Computed values

| formula | space group | case | method | remark | result |
|---|---|---|---|---|---|
| MgS2 | R-3m | (11-20) surface, 7.9 Å film | DFT (LDA) | doubtful: it includes the strain energy of another functional's geometry | surface energy 0.79 J/m^2 |
| monoclinic TaTe₂ | C2/m | Hf_{Ta} center (site 1 of 2), 1 out of 9 | TM | - | mean density of states in a window of roughly ±0.4 eV centred on EF 0.425 states/eV per atom |
| Sr₂Ni₃ | Cmce | - | DFT-r2SCAN | - | a 4.993 Å; b 10.39 Å; c 7.723 Å; density 5.823 g cm⁻³; mean nearest-neighbour distance 2.673 Å; shortest interatomic distance 2.446 Å |
| K3In2Br5 | I4/mmm | - | DFT-HSE06 | - | calculated widest band gap in the vicinity of the Fermi level 2.437 eV; calculated gap between the highest occupied and lowest unoccupied levels 2.437 eV |